DFT results

At the LAK ΔSCF on r²SCAN geometries level, an O atom (neighbours Zn at 1.84 Å (which has 3 O), Zn at 1.97 Å (5 O), In at 2.08 Å (5 O); 2.98 Å from the defect) at an O vacancy holding one H (charge +1; as H on metal; the missing O was bonded to 2 In, 1 Ga and 1 Zn; nearest metals Ga at 1.7 Å, In at 2.4 Å, Zn at 2.6 Å, In at 2.8 Å and Zn at 3.2 Å) in InGaZnO4 (amorphous) (remark: not checked against measurements; a learned potential made the glass; without the cell's charged background, about 0.2 eV higher per unit of positive charge) shows an oxygen 1s core-level binding energy minus its mean value in the film without defects of -0.37 eV. According to HSE06 ΔSCF on r²SCAN geometries, an O atom (neighbours Ga at 1.84 Å (which has 4 O), Zn at 1.92 Å (2 O), Zn at 2.08 Å (5 O), Zn at 2.18 Å (4 O); 3.16 Å from the defect) at an O vacancy holding two H (charge 0; as two H on metals; the missing O was bonded to 1 In and 2 Zn; nearest metals Zn at 2.2 Å, In at 2.2 Å, Zn at 2.4 Å, In at 2.9 Å and Zn at 3.2 Å) in non-crystalline In–Ga–Zn oxide with [In]:[Ga]:[Zn] = 2:1:3 (remark: not checked against measurements; a learned potential made the glass) has an oxygen 1s core-level binding energy minus its mean value in the film without defects of 0.43 eV. At the HSE06 ΔSCF on r²SCAN geometries level, a N–vacancy defect pair (N_O–V_O) in m-zirconia (charge +1, on the O site with 3 Zr at 2.05 to 2.16 Å and the O site with 4 Zr at 2.15 to 2.27 Å, atom: O with 4 Zr at 2.04 to 2.32 Å, 4.1 Å from the defect) (remark: such values missed their lab check) shows an O 1s core-level shift relative to the same site in the perfect crystal of 0.52 eV and an O 1s core-level shift with respect to the site-averaged pristine bulk value of 0.77 eV. At the r²SCAN ΔSCF on HSE06 geometries level, an O atom (bonded to 2 Al at 1.77 to 1.90 Å and 1 In at 2.11 Å; 1.6 Å from the defect's centre; 0.7 Å into the amorphous Al2O3 from the interface) at an O vacancy (charge +2; 1.2 Å into the amorphous Al2O3 from the interface) in a stack of a-Al2O3 on bixbyite-type In2O3(001) (remark: atoms' shifts narrowly missed their lab check; one small model of the interface) shows a change in the same atom's O 1s binding energy on introducing the defect of 1.30 eV. According to PBEsol ΔSCF on r²SCAN geometries, a N–N defect pair (N_i–N_i) in monoclinic hafnium oxide (charge +2, on the O site with 3 Hf at 2.04 to 2.14 Å, atom: O with 1 N at 1.31 Å and 3 Hf at 2.12 to 2.72 Å, 1.3 Å from the defect) (remark: such values missed their lab check; less sure, as charge may have moved towards the hole) has an O 1s core-level shift relative to the same site in the perfect crystal of 3.58 eV and an O 1s core-level shift with respect to the site-averaged pristine bulk value of 3.34 eV. According to r²SCAN ΔSCF on r²SCAN+rVV10 geometries, an O atom (in O3; bonded to 2 O) of reacted O3 (turned into CH3O3 (with CH3 from the slab, on Si)) on SiO2(101) (α-cristobalite, 4.9 Si–CH3 nm⁻²) (adsorbate coverage of 0.61 per nm²) (remark: not checked against measurements; other products may be lower; less sure, as electrons probably drifted into a level that the hole pulls down) has a core-level O 1s binding-energy shift (relative to O bonded to 2 O in gaseous O3) of -7.29 eV and a final-state (screening) part of the O 1s shift (relative to O bonded to 2 O in gaseous O3) of -2.31 eV. At the PBEsol ΔSCF on r²SCAN+rVV10 geometries level, an O atom (bonded to N, and to Si of the surface) of intact adsorbed N2O on clean CoSi2(111) surface with Si–Co–Si trilayer termination (adsorbate coverage of 0.91 per nm²) (remark: not checked against measurements; at best metastable, as a reacted form is lower) shows an O 1s BE shift (after adding the work function of the surface without adsorbates, reference: O attached to N in N2O vapor) of -5.08 eV. According to LAK ΔSCF on r²SCAN geometries, an O atom (of a hydroxyl; neighbours Ga at 2.01 Å (which has 5 O), Ga at 2.10 Å (5 O), Ga at 2.17 Å (5 O); H at 0.969 Å; 0.97 Å from the defect) at an O vacancy holding two H (charge +2; as one H on metal and a hydroxyl; the missing O was bonded to 1 In and 2 Ga; nearest metals Ga at 2.0 Å, In at 2.0 Å, Ga at 2.5 Å, Zn at 3.5 Å and Ga at 3.5 Å) in non-crystalline In–Ga–Zn oxide with [In]:[Ga]:[Zn] = 2:3:1 (remark: a learned potential made the glass; without the cell's charged background, about 0.2 eV higher per unit of positive charge) has an oxygen 1s core-level binding energy minus its mean value in the film without defects of 1.45 eV.